DFT results

Calculations on a C vacancy with added 2 H near the interface of nitrided SiO2 on the polar faces of 4H-SiC (3.8 Å into the 4H-SiC from interface 1, the Si face, (0001), of 4H-SiC against nitrided SiO2) with HSE (remark: one site in one model; this method missed its lab check) yield a one third of the trace of the 29Si hyperfine tensor A, atom with the most spin, charge state +1 of -185.9 MHz.